Calculated properties

Compound, Symmetry, experimental value, Method, Remark, Formation energy [eV atom⁻¹]
Sr2Pd2SiGe5, "Amm2, No. 38", -, r²SCAN, -, -0.56
intermetallic Pd2PtAuZn, "Cmcm, No. 63", -, r²SCAN, -, -0.27
intermetallic Nb2MoAu2, "I4/mmm, No. 139", -, MS-PBEl, -, -0.24
tungsten carbide (WC), "P6_3/mmc, No. 194", "WC (hexagonal, P-6m2): formation enthalpy = -9.1 kcal/mol", HSE06, -, 0.06
lead cadmium tin sulfide (Pb2CdSn3S6), "C2/m, No. 12", -, PET-OMAD-S (machine-learned potential), -, -0.50
Pb3Sn2S3Te2, "R3m, No. 160", -, PBEsol, -, -0.43
copper indium aluminum oxide (CuIn2AlO5), "P3m1, No. 156", -, MACE-MPA-0 (machine-learned potential), doubtful: it includes the strain energy of another functional's geometry, -1.51
intermetallic YPd2Al3, "P6/mmm, No. 191", -, PET-OMat-S (machine-learned potential), -, -0.85